First-principles data

gaseous GeH3(NCO), name: (isocyanato)germane by binary-encounter-Bethe (BEB) theory on G0W0 levels//ωB97X-D3(BJ) (remark: not checked against measurements) -> total electron-impact ionization cross section Q_ion(100 eV) 8.79 Å², total electron-impact ionization cross section Q_ion(200 eV) 7.08 Å², total electron-impact ionization cross section Q_ion(500 eV) 4.21 Å², total electron-impact ionization cross section Q_ion(1000 eV) 2.56 Å²
gaseous GeClBr, name: bromochlorogermylene by binary-encounter-Bethe (BEB) theory on G0W0 levels//ωB97X-D3(BJ) (remark: not checked against measurements) -> total electron-impact ionization cross section Q_ion(100 eV) 10.6 Å², total electron-impact ionization cross section Q_ion(200 eV) 7.84 Å², total electron-impact ionization cross section Q_ion(500 eV) 4.35 Å², total electron-impact ionization cross section Q_ion(1000 eV) 2.57 Å²
gaseous PbCl3, name: lead trichloride by binary-encounter-Bethe (BEB) theory on G0W0 levels//ωB97X-D3(BJ) (remark: not checked against measurements; too low, as an outer core shell is left out) -> total electron-impact ionization cross section Q_ion(100 eV) 13.5 Å², total electron-impact ionization cross section Q_ion(200 eV) 10.2 Å², total electron-impact ionization cross section Q_ion(500 eV) 5.70 Å², total electron-impact ionization cross section Q_ion(1000 eV) 3.39 Å²
gaseous NH2OH, name: hydroxylamine by binary-encounter-Bethe (BEB) theory on G0W0 levels//ωB97X-D3(BJ) (remark: not checked against measurements) -> total electron-impact ionization cross section Q_ion(100 eV) 4.83 Å², total electron-impact ionization cross section Q_ion(200 eV) 4.07 Å², total electron-impact ionization cross section Q_ion(500 eV) 2.50 Å², total electron-impact ionization cross section Q_ion(1000 eV) 1.54 Å²
gaseous AsHF2, name: difluoroarsine by binary-encounter-Bethe (BEB) theory on G0W0 levels//ωB97X-D3(BJ) (remark: not checked against measurements) -> total electron-impact ionization cross section Q_ion(100 eV) 5.94 Å², total electron-impact ionization cross section Q_ion(200 eV) 5.13 Å², total electron-impact ionization cross section Q_ion(500 eV) 3.24 Å², total electron-impact ionization cross section Q_ion(1000 eV) 2.02 Å²
gaseous Br2, name: bromine by binary-encounter-Bethe (BEB) theory on G0W0 levels//ωB97X-D3(BJ) (remark: not checked against measurements) -> total electron-impact ionization cross section Q_ion(100 eV) 7.84 Å², total electron-impact ionization cross section Q_ion(200 eV) 5.83 Å², total electron-impact ionization cross section Q_ion(500 eV) 3.24 Å², total electron-impact ionization cross section Q_ion(1000 eV) 1.92 Å²
gaseous GaMeBr2, name: dibromo(methyl)gallium by binary-encounter-Bethe (BEB) theory on G0W0 levels//ωB97X-D3(BJ) (remark: not checked against measurements) -> total electron-impact ionization cross section Q_ion(100 eV) 13.7 Å², total electron-impact ionization cross section Q_ion(200 eV) 10.6 Å², total electron-impact ionization cross section Q_ion(500 eV) 6.29 Å², total electron-impact ionization cross section Q_ion(1000 eV) 3.87 Å²
gaseous RuO3, name: ruthenium trioxide by binary-encounter-Bethe (BEB) theory on G0W0 levels//ωB97X-D3(BJ) (remark: not checked against measurements) -> total electron-impact ionization cross section Q_ion(100 eV) 8.84 Å², total electron-impact ionization cross section Q_ion(200 eV) 7.71 Å², total electron-impact ionization cross section Q_ion(500 eV) 4.90 Å², total electron-impact ionization cross section Q_ion(1000 eV) 3.07 Å²